Computed values

rev-vdW-DF2//r²SCAN+rVV10 run on OH-terminated amorphous SiO2 (4.1 OH nm⁻²), reaction O-H* + Mo(MeCp)(CO)2(NO) → O-Mo(CO)2(NO)* + MeCpH (Mo(MeCp)(CO)2(NO) = dicarbonyl(methylcyclopentadienyl)(nitrosyl)molybdenum) at a full inhibitor layer of (dimethylamino)trimethylsilane (bound by SiMe3(NMe2) + H* → SiC3H9* + C2H7N; 2.8 per nm²), 1.45 nm² periodic slab model (remark: not checked against measurements; a higher saddle may lie on the way; a structure isn't fully relaxed; from a constrained structure, not a true saddle; one patch of a glass that a learned potential made; the slab has a lower form) finished: transition-state energy relative to the separated reactants = 3.23 eV, surface reaction barrier starting from the adsorbed state = 3.73 eV, change in transition-state energy due to the inhibitor (inhibited − uninhibited, most favorable site on each) = 2.45 eV
transition-state theory on r²SCAN+rVV10 run on clean W(110) surface, MoCl5 adsorbed on a full inhibitor layer of aniline (bound by aniline → C6H6N* + ½ H2; 2.7 per nm²), less one molecule per cell,, 10 Pa gas pressure, 1.48 nm² cell (remark: not checked against measurements; with estimated vibrations) finished: log10 of the equilibrium fractional coverage by the intact molecule at 400 °C, ignoring reactions = 0.0
transition-state theory on optB88-vdW//r²SCAN+rVV10 run on pristine TiN(100), reaction C2F3O2* → CF3* + CO2 at a full inhibitor layer of CF3COOH (bound by CF3COOH → C2O2F3* + ½ H2; 5.6 per nm²), 1.78 nm² periodic slab model (remark: r2SCAN+rVV10 missed its lab check on layers' densities and losses; a higher saddle may lie on the way; with estimated vibrations) finished: forward Arrhenius activation energy at 250 °C = 2.75 eV, log10 of the forward rate constant in s⁻¹ at 250 °C = -13.3, log10 of the backward rate constant (s⁻¹) at 250 °C = 3.7
r²SCAN+rVV10 run on OH-terminated amorphous HfO2 (6.7 OH nm⁻²), reaction O-H* + HfCp(OMe)3 → O-Hf(OMe)3* + CpH (HfCp(OMe)3 = (cyclopentadienyl)trimethoxohafnium) at a full inhibitor layer of (dimethylamino)trimethylsilane (bound by SiMe3(NMe2) + H* → SiC3H9* + C2H7N; 2.5 per nm²), 1.19 nm² periodic slab model (remark: not checked against measurements; one patch of a glass that a learned potential made) finished: transition-state energy relative to the separated reactants = 1.10 eV, surface reaction barrier starting from the adsorbed state = 2.00 eV, change in transition-state energy due to the inhibitor (inhibited − uninhibited, most favorable site on each) = 2.76 eV, energy of the adsorbed products relative to the separated reactants = 0.89 eV, reaction energy from the separated reactants to the separated products = -0.59 eV
transition-state theory on optB88-vdW//r²SCAN+rVV10 run on clean Cu(111) surface, reaction [C2H3O2]* + CoCp(CO)2 → [C2H3O2]Co(C5H5)(CO)* + CO (CoCp(CO)2 = dicarbonyl(cyclopentadienyl)cobalt) at a full inhibitor layer of acetic acid (bound by AcOH → C2H3O2* + ½ H2; 6.7 per nm²), 10 Pa gas pressure, 1.48 nm² cell (remark: not checked against measurements; its electronic state is in doubt; with estimated vibrations) finished: Arrhenius parameter E_a for the rate constant from the adsorbed state at 250 °C = 1.66 eV, log10 of the forward rate constant from the adsorbed state (s⁻¹) at 250 °C = -3.4, log10 of the backward rate constant (s⁻¹) at 250 °C = 10.9, log10 of the reaction probability per impingement at T = 250 °C = -16.2
transition-state theory on optB88-vdW//r²SCAN+rVV10 run on clean Ru(0001) surface, reaction Ru(acac)2(CO)2 → Ru(acac)2(CO)* + CO* (Ru(acac)2(CO)2 = bis(acetylacetonato)dicarbonylruthenium) at a full inhibitor layer of acetylacetone (enol) (bound by Hacac → C5H7O2* + ½ H2; 2.5 per nm²), less one molecule per cell,, 10 Pa gas pressure, 1.57 nm² cell (remark: not checked against measurements; the product can fall back, so it assumes a further step that takes 1 s; with estimated vibrations) finished: log10(r_net / s⁻¹) per site at 150 °C, competing reactions neglected = -2.9, log10(r_net / s⁻¹) per site at 250 °C, competing reactions neglected = -3.7, log10(r_net / s⁻¹) per site at 350 °C, competing reactions neglected = -5.6